DFT results

hexagonal YSi2(10-11)/hexagonal AlN(10-10) Schottky contact, coincidence cell 2
functional: r²SCAN+rVV10 with HSE06 band edges
remark: this method failed a lab check: a barrier's change between two metals on one substrate
ΦBn: 2.49 eV
ΦBp: 3.15 eV

CuAl2-type FeSn2(110)/rhombohedral MgPdF6(01-12) Schottky contact
functional: r²SCAN+rVV10 with HSE06 band edges
remark: this method failed a lab check: a barrier's change between two metals on one substrate
ΦBn: 1.62 eV
ΦBp: 2.62 eV

rhombohedral perovskite LaCuO3(10-14)/cubic AlP(110) Schottky contact
functional: r²SCAN+rVV10 with HSE06 band edges
remark: this method failed a lab check: a barrier's change between two metals on one substrate
ΦBn: 0.960 eV
ΦBp: 1.31 eV

orthorhombic Mo2C(101)/TiO2(100) (P42/mnm) Schottky contact, coincidence cell 3
functional: r²SCAN+rVV10 with HSE06 band edges
remark: this method failed a lab check: a barrier's change between two metals on one substrate
ΦBn: 0.467 eV
ΦBp: 2.91 eV

hexagonal Ti(0001)/cubic BAs(111)B Schottky contact
functional: r²SCAN+rVV10 with HSE06 band edges
remark: this method failed a lab check: a barrier's change between two metals on one substrate
ΦBn: 1.01 eV
ΦBp: 0.743 eV

face-centered cubic Al(100)/monoclinic Al2O3(100) Schottky contact
functional: r²SCAN+rVV10 with HSE06 band edges
remark: this method failed a lab check: a barrier's change between two metals on one substrate
ΦBn: 2.27 eV
ΦBp: 4.37 eV
observed: Al on Al2O3: Schottky barrier for electrons = 1.92 eV (film, 298 K, evaporated oxide, counterelectrode interface, photoemission)

hexagonal Ti3Se4(10-10)/hexagonal AlN(11-20) Schottky contact
functional: r²SCAN+rVV10 with HSE06 band edges
remark: this method failed a lab check: a barrier's change between two metals on one substrate
ΦBn: 2.53 eV
ΦBp: 3.11 eV

monoclinic Ta2Se3(10-1)/B1 NaH(100) Schottky contact
functional: r²SCAN+rVV10 with HSE06 band edges
remark: this method failed a lab check: a barrier's change between two metals on one substrate
ΦBn: 2.59 eV
ΦBp: 2.31 eV

ML SnS contacted by RuO2(110)
functional: r²SCAN+rVV10 with HSE06 band edges
remark: the sheet didn't stay whole; this method failed a lab check: a barrier's change between two contacts, against spectra
ΦBn: 1.19 eV
ΦBp: 0.948 eV

interface between Zn and BeTe(110)
functional: r²SCAN with HSE06 band edges
remark: this method failed a lab check: a barrier's change between two contacts on one III–V crystal; this method failed a lab check: a barrier's change between two nitrides or other such compounds on Si or Ge
ΦBn: 1.59 eV
ΦBp: 0.814 eV

tetragonal Pt2Si(101)/t-ZrO2(001) Schottky contact
functional: r²SCAN+rVV10 with HSE06 band edges
remark: this method failed a lab check: a barrier's change between two metals on one substrate
ΦBn: 1.15 eV
ΦBp: 4.54 eV

interface between CoSi2 and Si(001)
functional: r²SCAN with HSE06 band edges
ΦBn: 0.611 eV
ΦBp: 0.508 eV
observed: CoSi2 on Si: Schottky barrier for electrons = 0.64 eV ((100) face), Schottky barrier for holes = 0.42 eV (single crystal, film, (110) face, p-type, epitaxial (110), tentatively 8-fold interface)